Simulation summary

## Ge₄S₂SeTe (Pm, #6)
r2SCAN+rVV10 results
lattice parameter a: 4.564 angstrom
b-axis lattice constant: 3.795 angstrom
unit cell dimension c: 10.90 angstrom
calculated density: 4.934 g/cc
mean NN distance: 2.475 angstrom
interaxial angle β in the conventional cell: 90.01 degrees

## Cu₃Al₂ (C2/m, #12), +1.5% biaxial strain parallel to (001)
RPBE results
atomic volume: 13.4 Å3/atom

## In₅GaTe₂Se₄ (P3m1, #156), (0001)-plane biaxial strain: +3.6%, cell clamped out of plane
DFT-LDA results
remark: doubtful: the gap is so narrow that the bands may be crossed or inverted
computed minimum direct band gap: 0.182 eV

## Li₃SbO₄ (I4/mmm, #139)
DFT (PBE) results
CBM effective mass: 0.53 mₑ

## Nb₆CoCu (Pm-3, #200)
r2SCAN meta-GGA results
lattice parameter a: 5.076 angstrom
calculated density: 8.634 g/cc
mean NN distance: 2.588 angstrom
shortest Nb–neighbor distance in the first coordination shell: 2.505 angstrom
maximum distance from Nb to its first-shell neighbors: 3.108 angstrom

## MnCoPd₃Fe₃ (P-4m2, #115)
DFT (PBE) results
computed band-gap energy: 0.00 eV

## defect chalcopyrite ZnIn₂Te₄
AM05 results
computed minimum direct band gap: 0.919 eV
measured: smallest direct gap 1.87 eV (reflectivity)

## Ag₇In₅ (Imm2, #44)
PET-OMat-S (machine-learned potential) results
remark: without LO-TO splitting
highest optical phonon frequency at Γ: 160 cm⁻¹

## Mg₂Co₃O₅ (I-4m2, #119)
SevenNet-0 (machine-learned potential) results
remark: without LO-TO splitting
highest optical phonon frequency at Γ: 523 cm⁻¹

## In₂Ge₂O₇ (Fd-3m, #227), -1% biaxial strain parallel to (001)
DFT-LDA results
remark: doubtful
orientationally averaged effective hole mass (harmonic average): 1.715 mₑ

## Y₂Ge₂O₅ (P-3m1, #164)
DFT (PBE) results
computed minimum direct band gap: 0.909 eV

## La3RuAl2O9 (P4/mmm)
SevenNet-l3i5 (machine-learned potential) results
wavenumber of the lowest-lying optical phonon at the Brillouin zone centre (negative if imaginary): -100.3 cm⁻¹

## trigonal Te (P3₁21, #152)
SevenNet-0 (machine-learned potential) results
remark: doubtful: it relaxed to a cell whose proportions differ from the given one's by over 8%
bulk modulus B: 3 GPa
measured: bulk modulus 23 GPa (measurement temperature between 1 and 300 K)

## CdV2P4O14 (P-1)
PBE0 results
highest spin moment of any atom: 1.881 μB

## Mo₃ReS₈ (P-6m2, #187), under 1.5 GPa
GFN1-xTB (tight binding) results
remark: doubtful: it relaxed to a cell whose proportions differ from the given one's by over 8%
mean density of states in a window of roughly ±0.4 eV centred on E_F: 0.207 states/eV per atom

## Sc3InN4 (R-3m), -4.5% uniaxial strain along [0001], other dimensions held
DFT (PBEsol) results
uniaxial stress (+ tensile, − compressive): -18.86 GPa

## ZnS (P6₃/mmc, #194)
PBE+D3(BJ) results
remark: doubtful: it includes the strain energy of another functional's geometry
ΔH_f: -0.63 eV atom⁻¹
measured: ZnS (sphalerite, F-43m): formation enthalpy -1.068 eV/atom (298 K)

## Hf₂ZrV₂O₁₀ (R3m, #160)
DFT (PBE) results
highest spin moment of any atom: 1.109 μB

## Ni₂MnHg (Fm-3m, #225), at the lattice parameters of Ni₂MnIn
PET-OMat-S (machine-learned potential) results
wavenumber of the lowest-lying optical phonon at the Brillouin zone centre (negative if imaginary): 155.9 cm⁻¹

## NiAgCuAl (F-43m, #216)
MS2 results
mean density of states in a window of roughly ±0.2 eV centred on E_F: 0.391 states/eV per atom
avg. Fermi velocity v_F: 8.672 10⁵ m/s

## NbMoS₄ (P-3m1, #164)
MACE-MPA-0 (machine-learned potential) results
remark: doubtful: it includes the strain energy of another functional's geometry
ΔH_f: -0.91 eV atom⁻¹

## TaCoAl₂ (I4/mmm, #139)
DFT (PBE) results
remark: not the ground state
mean density of states in a window of roughly ±0.2 eV centred on E_F: 0.985 states/eV per atom
avg. Fermi velocity v_F: 2.729 10⁵ m/s
DOS spin polarization near E_F: -17.18 %
highest spin moment of any atom: 0.398 μB

## ZrNi (P4/mmm, #123), under 7.5 GPa
MS2 results
remark: doubtful: it includes the strain energy of another functional's geometry
enthalpy relative to the P4/nmm phase: -125.4 meV per atom

## TiYAl2O6 (P-3m1)
WC results
DOS spin polarization near E_F: 100 %
highest spin moment of any atom: 0.910 μB